| formula | theory | remark | result |
|---|---|---|---|
| a single Cu adatom on Cu(100) with Ga in a quarter of its top layer | r2SCAN+rVV10 | the added element's arrangement is assumed | nearest-neighbor Cu distance at the saddle point of the minimum-barrier hop 2.28 Å; adatom z coordinate at the saddle point of the easiest hop, with the clean surface's topmost atom at z = 0 1.70 Å; net Bader charge at the saddle point of the lowest-energy hopping path 0.03 e; absolute Hirshfeld spin moment of the adatom at the saddle point of the easiest hop 0.00 Bohr magnetons |
| single Ru adatom on one pseudomorphic layer of Cu grown on Co(0001) | RPBE | the added element's arrangement is assumed | shortest adatom–Cu bond length at the global-minimum site 2.42 Å; had at the global-minimum site (zero at the clean surface's outermost atom) 1.91 Å; Bader charge at the lowest-energy site 0.04 e; adatom spin moment magnitude (Hirshfeld) at the preferred adsorption site 2.37 Bohr magnetons |
| a single Cu adatom on one layer of pseudomorphic Cu on Ta(110) | r2SCAN+rVV10 | the added element's arrangement is assumed | nearest-neighbor Cu distance at the saddle point of the minimum-barrier hop 2.32 Å; adatom z coordinate at the saddle point of the easiest hop, with the clean surface's topmost atom at z = 0 0.24 Å; net Bader charge at the saddle point of the lowest-energy hopping path -0.32 e; absolute Hirshfeld spin moment of the adatom at the saddle point of the easiest hop 0.00 Bohr magnetons |